DFT results

hydroxylated monoclinic HfO2(-111), with 2.3 terminal OH and 2.3 bridging OH per nm², surface Hf atom (bonded to 6 O, and to O of the adsorbate; 1.7 Å below the adsorbate-free surface's top heavy atom; one of 3 alike) beside intact adsorbed dicobalt hexacarbonyl tert-butylacetylene, coverage 0.76 per nm²; r²SCAN on r²SCAN+rVV10 geometries (remark: less sure, as electrons probably drifted into a level that the hole pulls down); final-state Bader charge of Hf, including the core-hole charge 2.81 e